Simulation summary

With HSE06 on r²SCAN geometries, we obtain for an O atom (neighbours Ga at 1.87 Å (which has 4 O), In at 2.03 Å (5 O), In at 2.19 Å (5 O); 2.39 Å from the defect) at an O vacancy (charge +2; the missing O was bonded to 1 In and 2 Zn; nearest metals Zn at 2.2 Å, In at 2.4 Å, Zn at 3.0 Å, Ga at 3.1 Å and Ga at 3.2 Å) in low-density amorphous InGaZnO4 (5.24 g/cm³) (remark: such values missed their lab check; a learned potential made the glass; the sign means little, as η is near 1) a quadrupole coupling C_Q of ¹⁷O of -4.52 MHz and a field-gradient asymmetry η of 0.97.